With DFT-PBEsol, we obtain for Ir5Pt (Cmmm) (+2% biaxial strain in the (001) plane, other dimensions held) (remark: without LO-TO splitting) a top zone-centre optical mode of 182 cm^-1.
With MACE-MPA-0 (machine-learned potential), we obtain for In2ScAl2N5 (R3m) (remark: without LO-TO splitting) a top zone-centre optical mode of 757 cm^-1.
Calculations on Cu8PdPt (P4/m) (on the lattice of Ir8PdPt) with MACE-MPA-0 (machine-learned potential) (remark: without LO-TO splitting) yield a top zone-centre optical mode of 156 cm^-1.
With MACE-MPA-0 (machine-learned potential), we obtain for Cu2SnS3 (Imm2) (+1% biaxial strain in the (001) plane) (remark: without LO-TO splitting) a top zone-centre optical mode of 324 cm^-1.